Simulation summary

We ran transition-state theory on optB88-vdW//r2SCAN+rVV10 on the reaction C7H5O2* + H* → PhCOOH at a full inhibitor layer of benzoic acid (bound by PhCOOH + OH* → C7H5O2* + H2O; 3.4 per nm²) on amorphous SiO2 with 4.1 OH per nm² (1.45 nm² cell) (remark: r2SCAN+rVV10 missed its lab check on layers' densities and losses; one patch of a glass that a learned potential made; the slab has a lower form; with estimated vibrations) and found that its Arrhenius activation energy of desorption of the gaseous product (250 °C) is 1.01 eV and its log10 of the rate constant of desorption of the gaseous product in s⁻¹ (250 °C) is 7.6. When tricarbonyl(1,3-cyclohexadiene)ruthenium adsorbed on a full inhibitor layer of 3-hexyne (bound by hexyne → C6H9* + ½ H2; 2.7 per nm²) on pristine Cu(111) (1.48 nm² cell) is calculated with r2SCAN+rVV10 (remark: not checked against measurements), the molecular adsorption energy (negative if bound) is -0.53 eV. When MoCl5 adsorbed on a full inhibitor layer of butyltrihydroxysilane (bound by Si(nBu)(OH)3 + NH2* → SiC4H11O3* + NH3; 3.4 per nm²) on a-Si$_3$N$_4$ with an areal density of 4.3 per nm² for NH$_2$ and 4.3 per nm² for NH (1.16 nm² cell, gas at 10 Pa) is calculated with transition-state theory on HSE06-D3(BJ)//r2SCAN+rVV10 (remark: not checked against measurements; its electronic state is in doubt; one patch of a glass that a learned potential made; the slab has a lower form; with estimated vibrations), the log10 of the equilibrium fractional coverage by the intact molecule, ignoring reactions (400 °C) is -8.5. When the reaction AlMe2(OiPr) → AlC4H10O* + CH3* (AlMe2(OiPr) = isopropoxodimethylaluminium) at a full inhibitor layer of butanethiol (bound by BuSH → C4H9S* + ½ H2; 6.1 per nm²) on pristine W(110) (1.48 nm² cell) is calculated with optB88-vdW//r2SCAN+rVV10 (remark: not checked against measurements; the inhibitors move aside, over an unknown barrier; the top may be a constrained point on the way into the layer), the transition-state energy (relative to the separated reactants) is 3.38 eV and the shift of the transition-state energy by the inhibitor (inhibited less uninhibited surface, each at its best site) is 5.92 eV. When the reaction Hf(MeCp)2Me2 → Hf(MeCp)2Me* + Me* (Hf(MeCp)2Me2 = dimethylbis(methylcyclopentadienyl)hafnium) on a-MoO$_3$ with 4.1 OH/nm² (Mo native oxide model) (1.46 nm² cell) is calculated with r2SCAN+rVV10 (remark: not checked against measurements; one patch of a glass that a learned potential made), the reaction energy (from the separated reactants to the adsorbed products) is -1.79 eV. When the reaction O-[C4H12NSi]* + HfCl4 → O-HfCl3* + [C4H12NSi]Cl at a full inhibitor layer of bis(dimethylamino)dimethylsilane (bound by SiMe2(NMe2)2 + H* → SiC4H12N* + C2H7N; 1.4 per nm²), less one molecule per cell, on Cu$_2$O(100) surface bearing 5.6 bridging OH groups per nm², representing the native oxide of copper (1.43 nm² cell, gas at 10 Pa) is calculated with transition-state theory on rev-vdW-DF2//r2SCAN+rVV10 (remark: not checked against measurements; with estimated vibrations), the log10 of the net rate per site in s⁻¹, ignoring competing reactions (150 °C) is -10.3 and the log10 of the net rate per site in s⁻¹, ignoring competing reactions (250 °C) is -6.0. When the reaction CoCp2 → C10H9Co* + H* (by C-H scission; CoCp2 = bis(cyclopentadienyl)cobalt) at a full inhibitor layer of acetic acid (bound by AcOH → C2H3O2* + ½ H2; 6.8 per nm²), less one molecule per cell, on pristine Co(0001) (1.47 nm² cell, gas at 10 Pa) is calculated with transition-state theory on r2SCAN+rVV10 (remark: not checked against measurements; its electronic state is in doubt; the inhibitors move aside, over an unknown barrier; with estimated vibrations), the Arrhenius activation energy of the reaction from the adsorbed state (250 °C) is 1.12 eV, the log10 of the prefactor of the reaction from the adsorbed state in s⁻¹ (250 °C) is 11.2 and the log10 of the rate constant of the reaction from the adsorbed state in s⁻¹ (250 °C) is 0.4. When tris(tert-butoxy)(hydroxy)silane adsorbed on a full inhibitor layer of butanethiol (bound by BuSH → C4H9S* + ½ H2; 5.9 per nm²), less one molecule per cell, on pristine Mo(110) (1.54 nm² cell) is calculated with transition-state theory on r2SCAN+rVV10 (remark: not checked against measurements; with estimated vibrations), the log10 of the rate constant of molecular desorption in s⁻¹ (150 °C) is 11.8. When tetrakis(dimethylamido)hafnium adsorbed on a full inhibitor layer of 1-octanethiol (bound by OctSH → C8H17S* + ½ H2; 5.7 per nm²), less one molecule per cell, on bare Ru(0001) (1.57 nm² cell) is calculated with optB88-vdW//r2SCAN+rVV10 (remark: not checked against measurements; the reference layer relaxed to a lower form), the molecular adsorption energy (negative if bound) is -0.84 eV. We ran transition-state theory on r2SCAN+rVV10 on the reaction Ge-H* + SiCl4 → Ge-Cl* + SiHCl3 on Si$_{0.5}$Ge$_{0.5}$(100)-2×1 surface with one hydrogen atom bonded to each end of every dimer (1.22 nm² cell, gas at 10 Pa) (remark: this method missed its lab check on sticking probabilities; one random arrangement of the alloy) and found that its log10 of the net rate per site in s⁻¹, ignoring competing reactions (150 °C) is -15.1, its log10 of the net rate per site in s⁻¹, ignoring competing reactions (250 °C) is -12.2, its log10 of the net rate per site in s⁻¹, ignoring competing reactions (350 °C) is -10.1 and its log10 of the net rate per site in s⁻¹, ignoring competing reactions (450 °C) is -8.6. When an inhibitor layer of trimethoxy(phenyl)silane (bound by SiPh(OMe)3 + H* → SiC8H11O2* + CH4O) on amorphous Al$_2$O$_3$ with 7.2 OH per 100 Å² of surface (1.11 nm² cell) is calculated with ωB97M-V//r2SCAN+rVV10 (remark: r2SCAN+rVV10 missed its lab check on layers' densities and losses; one patch of a glass that a learned potential made; sensitive to the site; the full layer is bonded otherwise than a lone molecule; the slab has a lower form), the saturation coverage (until sites run out or further molecules gain over 0.7 eV less than the first) is 2.7 molecules per nm². We ran transition-state theory on r2SCAN+rVV10 on MoCl5 adsorbed on a full inhibitor layer of 1-octanethiol (bound by OctSH → C8H17S* + ½ H2; 5.6 per nm²), less one molecule per cell, on bare TiN(100) (1.78 nm² cell) (remark: not checked against measurements; the adsorbed precursor is ionized, so this holds only at about one per cell; the reference layer relaxed to a lower form; with estimated vibrations) and found that its Arrhenius activation energy of molecular desorption (400 °C) is 0.85 eV, its log10 of the prefactor of molecular desorption in s⁻¹ (400 °C) is 16.8, its log10 of the rate constant of molecular desorption in s⁻¹ (250 °C) is 8.6, its log10 of the rate constant of molecular desorption in s⁻¹ (400 °C) is 10.5 and its log10 of the rate constant of molecular desorption in s⁻¹ (550 °C) is 11.6. When the reaction Ge-H* + B2H6 → Ge-B2H5* + H2 on Ge(100)-(2×1), with one H on each dimer atom (1.28 nm² cell, gas at 10 Pa) is calculated with transition-state theory on r2SCAN+rVV10 (remark: this method missed its lab check on sticking probabilities; a higher saddle may lie on the way; other bonds change too; the saddle may be that of another motion), the log10 of the net rate per site in s⁻¹, ignoring competing reactions (150 °C) is -11.6, the log10 of the net rate per site in s⁻¹, ignoring competing reactions (250 °C) is -9.0, the log10 of the net rate per site in s⁻¹, ignoring competing reactions (350 °C) is -7.3 and the log10 of the net rate per site in s⁻¹, ignoring competing reactions (450 °C) is -6.0. When MoCl5 adsorbed on a full inhibitor layer of butanethiol (bound by BuSH + F* → C4H9S* + HF; 4.2 per nm²), less one molecule per cell, on amorphous HfO2 with 6.7 F per nm² (1.19 nm² cell) is calculated with rev-vdW-DF2//r2SCAN+rVV10 (remark: not checked against measurements; one patch of a glass that a learned potential made; the slab has a lower form), the molecular adsorption energy (negative if bound) is -0.90 eV. We ran transition-state theory on r2SCAN+rVV10 on the reaction HfCl4 → HfCl3* + Cl* at a full inhibitor layer of (dimethylamino)trimethylsilane (bound by SiMe3(NMe2) → SiC5H14N* + ½ H2; 2.0 per nm²), less one molecule per cell, on bare tetragonal W2N(001), of the β-Mo2N type (1.46 nm² cell, gas at 10 Pa) (remark: not checked against measurements; its electronic state is in doubt; the product can fall back, so it assumes a further step that takes 1 s; the slab has a lower form; with estimated vibrations) and found that its log10 of the net rate per site in s⁻¹, ignoring competing reactions (150 °C) is -2.9, its log10 of the net rate per site in s⁻¹, ignoring competing reactions (250 °C) is -2.2 and its log10 of the net rate per site in s⁻¹, ignoring competing reactions (350 °C) is -1.7. We ran transition-state theory on r2SCAN+rVV10 (no better than guessing on published processes) on the initial uptake of tricarbonyl(trimethylenemethane)ruthenium with no inhibitor on bare tetragonal W2N(001), of the β-Mo2N type versus amorphous SiO2 with 4.1 OH per nm² (precursor at 10 Pa) (remark: this method missed its lab check on sticking probabilities; first steps on ideal surfaces, not a film's selectivity; one patch of a glass that a learned potential made; the limits are for a further step that takes 1 s or no time; the reference surface relaxed to a lower form; the slab has a lower form; this approach missed its lab check on selectivity; uptake on W2N(001) may be too high) and found that its lower limit of log10 of the uptake rate on W2N(001) over that on SiO2 (250 °C) is 7.3, its lower limit of log10 of the uptake rate on W2N(001) over that on SiO2 (350 °C) is 7.0, its upper limit of log10 of the uptake rate on W2N(001) over that on SiO2 (250 °C) is 8.8 and its upper limit of log10 of the uptake rate on W2N(001) over that on SiO2 (350 °C) is 10.3. We ran r2SCAN+rVV10 on the reaction MoCl5 → MoCl4* + Cl* at a full inhibitor layer of aniline (bound by aniline → aniline*; 1.3 per nm²), less one molecule per cell, on pristine Ir(111) (1.59 nm² cell) (remark: not checked against measurements) and found that its transition-state energy (relative to the separated reactants) is -4.06 eV, its activation barrier (from the adsorbed state) is 0.31 eV, its shift of the transition-state energy by the inhibitor (inhibited less uninhibited surface, each at its best site) is -0.04 eV and its reaction energy (from the separated reactants to the adsorbed products) is -4.36 eV. When the reaction MoO2Cl2 → MoOCl2* + O* at a full inhibitor layer of aniline (bound by aniline → C6H6N* + ½ H2; 3.9 per nm²) on bare c-TaN(100) (distorted) (1.54 nm² cell, gas at 10 Pa) is calculated with transition-state theory on rev-vdW-DF2//r2SCAN+rVV10 (remark: not checked against measurements; from a constrained structure, not a true saddle; its electronic state is in doubt; other bonds change too; the adsorbed precursor is ionized, so this holds only at about one per cell; the ideal slab's distortion is peculiar to this cell; with estimated vibrations), the Arrhenius activation energy of the reaction from the adsorbed state (400 °C) is 0.39 eV and the log10 of the rate constant of the reaction from the adsorbed state in s⁻¹ (400 °C) is 6.9. When the reaction RuO4 → RuO3* + O* on clean (100) surface of TiC (1.21 nm² cell, gas at 10 Pa) is calculated with transition-state theory on r2SCAN+rVV10 (remark: this method missed its lab check on sticking probabilities; a structure isn't fully relaxed; with estimated vibrations), the log10 of the net rate per site in s⁻¹, ignoring competing reactions (150 °C) is 0.4, the log10 of the net rate per site in s⁻¹, ignoring competing reactions (250 °C) is 2.8, the log10 of the net rate per site in s⁻¹, ignoring competing reactions (350 °C) is 4.0 and the log10 of the net rate per site in s⁻¹, ignoring competing reactions (450 °C) is 4.2. When the reaction Ru(dmpd)2 → Ru(dmpd)* + dmpd* (Ru(dmpd)2 = bis(2,4-dimethylpentadienyl)ruthenium) on bare Pt(111) (1.07 nm² cell) is calculated with optB88-vdW//r2SCAN+rVV10 (remark: r2SCAN+rVV10 missed its lab check on barriers; a higher saddle may lie on the way; an unconfirmed saddle; its electronic state is in doubt; the adsorbed molecule has a nearly broken bond), the activation barrier (from the adsorbed state) is 1.52 eV. When the reaction C6H11* + H2 → C6H12 + H* at a full inhibitor layer of 3-hexyne (bound by hexyne + H* → C6H11*; 2.7 per nm²) on amorphous WO3 with 4.1 OH per nm² (a model of tungsten's native oxide) (1.46 nm² cell, gas at 10 Pa) is calculated with transition-state theory on optB88-vdW//r2SCAN+rVV10 (remark: r2SCAN+rVV10 missed its lab check on layers' densities and losses; an approximate top, which may be no true saddle; one patch of a glass that a learned potential made; with estimated vibrations), the log10 of the rate constant of the reaction from the adsorbed state in s⁻¹ (250 °C) is -13.1. When the reaction Mo(NMe2)3* + H2 → MoH(NMe2)2* + HNMe2 (with further changes of bonds) on hydroxylated monoclinic ZrO2(-111), with 4.5 bridging OH per nm², carrying the product of O-H* + Mo(NMe2)4 → O-Mo(NMe2)3* + HNMe2 (1.33 nm² cell, gas at 10 Pa) is calculated with transition-state theory on HSE06-D3(BJ)//r2SCAN+rVV10 (remark: not checked against measurements; a barrierless path may exist; a bond of the adsorbed molecule is much longer than in the gas; a structure isn't fully relaxed; includes a rearrangement of the surface; other bonds change too; the precursor's own reaction is doubtful), the log10 of the net rate per site in s⁻¹, ignoring competing reactions (150 °C) is -6.2, the log10 of the net rate per site in s⁻¹, ignoring competing reactions (250 °C) is -4.6, the log10 of the net rate per site in s⁻¹, ignoring competing reactions (350 °C) is -3.5 and the log10 of the net rate per site in s⁻¹, ignoring competing reactions (450 °C) is -2.7.